Simulation summary

Crystal; Method; Remark; Minimum activation energy over directions, referenced to bulk diffusion [eV]; Minimum Q_gb plus segregation energy, relative to lattice diffusion [eV]
O diffusion along the Σ13 (431)[-111] symmetric tilt grain boundary in bcc Mo; DFT-PBEsol; "the same calculation in r2SCAN missed its lab check; the saddle lies below the minimum in this method, so it's no true barrier"; 0.88; -1.41
Ag in fcc Au: grain-boundary diffusion, Σ9 (221)[1-10] symmetric tilt; DFT-PBEsol; "the same calculation in r2SCAN missed its lab check; may depend on the cell's width"; -0.32; -0.35
Mn in fcc Cu: grain-boundary diffusion, Σ9 (221)[1-10] symmetric tilt; DFT-r2SCAN; "this method missed its lab check; may depend on the cell's width"; -0.97; -1.07
Ni in fcc Ag: grain-boundary diffusion, Σ9 (221)[1-10] symmetric tilt; DFT-r2SCAN; "this method missed its lab check; may depend on the cell's width"; -0.93; -0.99